DFT results

C14 Laves phase YbCd2 by PBEsol with the coupling to phonons -> Sommerfeld coefficient 5.43 mJ/(mol K²)
BaZn in Pm-3m by PBEsol with the coupling to phonons -> Sommerfeld coefficient 5.08 mJ/(mol K²)
BaPdSn3 in I4mm by PBEsol with the coupling to phonons -> Sommerfeld coefficient 5.44 mJ/(mol K²)
LiCoBeAl in P4mm by PBEsol with the coupling to phonons -> Sommerfeld coefficient 3.32 mJ/(mol K²)